Computed values

Crystal & Symmetry & Case & Functional & Remark & Result \\
\hline
gaseous InMeBr2 & - & name: dibromo(methyl)indium & B2GP-PLYP-D3(BJ)//ωB97X-D3(BJ) & not checked against measurements & vertical ionisation energy (VIE) 10.17 eV; adiabatic IP 9.49 eV; vertical first electron affinity 0.34 eV; adiabatic electron affinity 1.64 eV; anion vertical detachment energy 2.59 eV \\
cubic Laves phase Al2Ca & - & monocrystalline, zero surface specularity, mean over crystallographic orientations & RPBE + a Boltzmann size-effect model & not checked against measurements; its bulk resistivity comes from a calculation that missed its lab check & film resistivity ρ at t = 5 nm, T = 295 K 21.6 μΩ·cm; film resistivity ρ at t = 10 nm, T = 295 K 16.2 μΩ·cm; film resistivity ρ at t = 20 nm, T = 295 K 13.4 μΩ·cm; film resistivity ρ at t = 50 nm, T = 295 K 11.7 μΩ·cm \\
low-density amorphous InGaZnO4 (5.53 g/cm³) & - & Zn atom (neighbours O at 1.88, 1.89 and 1.95 Å; H at 1.82 Å; nearest metal Ga at 3.09 Å; 1.82 Å from the defect) at interstitial H (charge 0; as H on metal; nearest metals Zn at 1.7 Å, Zn at 1.8 Å, Ga at 3.1 Å, Zn at 3.4 Å and Ga at 3.6 Å) & LAK on r2SCAN geometries & a learned potential made the glass; the structure isn't a minimum in HSE06; this form is never the stable one in HSE06 & integrated s spin density within the atom's PAW sphere -0.011 electrons; p contribution to the atom's net spin in its projector augmented-wave (PAW) sphere 0.001 electrons; n_d↑ − n_d↓ in the atom's PAW sphere 0.047 electrons \\
alpha-quartz SiO2 & - & Si-site Al next to Si-site Mg, charge -1, C1 symmetry, local vibrational mode: the only one, an asymmetric O-O-Si stretch, in a phonon gap & RPBE at r2SCAN's lattice & its lab check passed, but had no case like this; may lie within the host's longitudinal optical band & harmonic wavenumber ν̃ 867 cm^-1 \\
bilayer of MoSSe (Se-Mo-S from the bottom) on MoSe2 with its upper layer shifted 7/12 of the cell's long diagonal from AbA AbA stacking & - & sites lettered from the bottom, anions in capitals, strained to a common lattice, AbA BcB is at 1/3 & r2SCAN+rVV10 & not checked against measurements & E − E(AbA BcB) 7.55 meV per unit cell; interlayer distance between facing atomic planes 3.343 Å; electrostatic potential step Δφ across the slab (vacuum above minus below) -702.7 mV \\
anatase TiO2 & - & (100) film at -2% biaxial strain, space group Imma, the ideal anatase cell's axes & LDA & the same calculation in r2SCAN+rVV10 missed its lab check; r2SCAN+rVV10 missed a lab check of how strain shifts anatase's soft mode & soft-mode wavenumber along a 192 cm^-1; b-axis soft-mode frequency 277 cm^-1; soft phonon frequency for polarization along c 370 cm^-1; relative contribution of the soft mode to the lattice dielectric constant along a 0.85; fractional soft-mode contribution to ε_ion along b 0.61; soft-mode share of the c-axis lattice permittivity 0.99 \\
isolated Zr⁰–Lu⁰ atom pair & - & lowest-energy state found, ratio of the interatomic potential to the unscreened nuclear repulsion & scalar-relativistic r2SCAN & not checked against measurements & screening function φ(0.8 Å) 0.0112; screening function φ(0.9 Å) 0.00765; screening function φ(1 Å) 0.00522 \\
hexagonal La2O3 & - & O-site F, site 1a (6 La, 6 O neighbours, ⟨d⟩ = 2.94 Å), growth regime that favours it most, Δμ(F) = -6.33 eV, Δμ(O) = -6.12 eV & r2SCAN with HSE06 band edges & a lower state may be missing; not checked against measurements & formation energy E_f of the defect with charge +1 for a Fermi level at the top of the valence band -3.95 eV; defect formation energy E^f for a mid-gap Fermi level -1.31 eV \\
LaPd & Cmcm, orthorhombic & r²SCAN geometry, a < c < b setting & PBEsol + Boltzmann transport with a constant mean free path & the same calculation in r2SCAN missed its lab check & ordinary Hall coefficient R_0 at 295 K in a weak field parallel to a (negative for electron-like carriers) -1.46 ×10⁻¹⁰ m³/C; ordinary low-field Hall coefficient R_H for B ∥ b at 295 K (negative for electrons) 0.477 ×10⁻¹⁰ m³/C; R_H (ordinary, B → 0, B ∥ c, T = 295 K, negative if electron-like) -0.016 ×10⁻¹⁰ m³/C; directionally averaged low-field Hall coefficient R_0 at T = 295 K -0.332 ×10⁻¹⁰ m³/C \\
gaseous MgBr(NH2) & - & name: amidobromomagnesium & ωB97X-D3(BJ) & - & zero point energy (ZPE) 0.683 eV; lowest harmonic vibrational frequency 114 cm^-1; highest harmonic frequency ω_max 3672 cm^-1 \\
a free-standing (11-20) film of 10 cation layers cut from wurtzite (P63mc) AlN & - & with 1 H2O taken up on each face per 27 Å² cell & one-shot HSE06 on r2SCAN+rVV10 orbitals and geometries & this method missed its lab check; sensitive to the arrangement of H; the k-mesh can miss a band edge & bulk-referenced ionization potential (average of the two surfaces) 6.93 eV \\
B-Nb2O5 & C2/c, monoclinic & Nb-site Sb & HSE06 & this charge state isn't settled & Sb–O nearest-neighbour bond length for charge -2 1.97 Å; magnitude of the Sb displacement from its lattice site for defect charge -2 0.11 Å \\